MoP (molybdenum phosphide) (#187), tin diffusing interstitially; r2SCAN; Bader charge on Sn in the most stable configuration 0.17 e; magnetic moment of the tin atom in the minimum-energy configuration 0 μB; defect-induced volume change upon relaxation, lowest-energy state 27.5 Å3; closest Sn-P contact in the lowest-energy structure 2.56 angstrom; closest Sn-Mo contact in the lowest-energy structure 2.58 angstrom
substitutional Sn on the W site in amorphous Ni55W45, arithmetic mean over sites; r2SCAN (remark: a learned potential made the glass); atoms-in-molecules (AIM) charge on Sn 0.15 e; volume of the Bader basin of Sn 16.7 Å3; local moment on the Sn atom 0 μB; distance from Sn to its nearest neighbor 2.52 angstrom